Computed values

formula & symmetry & case & observed & functional & remark & result \\
\hline
MoGeO$_{2}$ & R$\bar{3}$m & - & - & r²SCAN & - & a-axis length 2.805 Å; lattice constant c 20.79 Å; mass density 7.053 g/cm³; nearest-neighbor distance averaged over all atoms 2.109 Å; average distance from Mo to its 6 nearest neighbors 2.106 Å \\
Cu6TiIn & Pmm2 & 1 + 1 superlattice & - & TM & doubtful: it includes the strain energy of another functional's geometry & ΔH$_{f}$ -0.01 eV/atom \\
ordered AgBr$_{0.5}$I$_{0.5}$ & - & two-dimensional (2D) nanosheet & - & rev-vdW-DF2 & doubtful & CBM depth below vacuum 4.64 eV \\
CrTi$_{2}$HfC$_{4}$ & Cm & - & - & GGA-PBEsol & - & total magnetic moment per atom 0.11 Bohr magnetons per atom \\
Mg$_{2}$TaPd$_{3}$ & P4/mmm & - & - & PET-MAD-S 1.6 (machine-learned potential) & - & G$_{VRH}$ 44.71 GPa; Young's modulus E in the Hill approximation 118.1 GPa; elastic constant C$_{11}$ 159.7 GPa; elastic constant C$_{12}$ 75.39 GPa; elastic constant C$_{13}$ 96.62 GPa; elastic constant C$_{33}$ 134.7 GPa \\
Cr2Mn3In & P4/mmm & - & - & HSE & - & computed energy gap 0.00 eV \\
ditungsten carbide & Pbcn & - & W2C (P-3m1): formation enthalpy = -26.4 kJ/mol, or -0.0912 eV/atom (298 K) & r²SCAN & - & ΔH$_{f}$ -0.03 eV/atom \\
InGa$_{2}$AsPSb & Pmn2$_{1}$ & periodic 2/2 multilayer & - & PET-MAD-S 1.6 (machine-learned potential) & - & V/N 25.4 Å³/atom \\
Na2SrCaSb2 & P-4m2 & 1 + 1 superlattice & - & DFT-LDA & doubtful & hole eff. mass (directional harmonic avg.) 3.665 m₀ \\
FeCo$_{2}$Pt$_{2}$Pd$_{3}$ & I4mm & periodic 1/1 multilayer & - & DFT-LDA & - & DOS near E$_{F}$ (about ±0.4 eV) 1.011 states/eV per atom; spin polarisation of the electronic states near the Fermi level -37.63 %; maximum atom-resolved spin moment 2.929 Bohr magnetons \\
Zr$_{4}$C & Pm$\bar{3}$m & - & - & r²SCAN & - & DOS near E$_{F}$ (about ±0.4 eV) 1.098 states/eV per atom \\
TaRh2Ni & Amm2 & - & - & GGA-PBEsol & - & ΔH$_{f}$ -0.52 eV/atom \\
FeCoPt$_{2}$Ni$_{2}$ & P$\bar{6}$m2 & periodic 1/1 multilayer & - & PBEsol+SOC & - & DOS near E$_{F}$ (about ±0.4 eV) 1.026 states/eV per atom; maximum atom-resolved spin moment 2.866 Bohr magnetons; maximum absolute site-resolved orbital moment m$_{orb}$ 0.114 Bohr magnetons \\
MgAs$_{2}$ & I4$_{1}$22 & - & - & r²SCAN & - & ΔH$_{f}$ -0.43 eV/atom \\
Nb$_{2}$CrRh & P4/mmm & - & - & MACE-MPA-0 (machine-learned potential) & - & V/N 15.5 Å³/atom \\
Sc$_{4}$CoZnAlGa & R$\bar{3}$m & periodic 2/2 multilayer & - & SevenNet-0 (machine-learned potential) & - & V/N 18.0 Å³/atom \\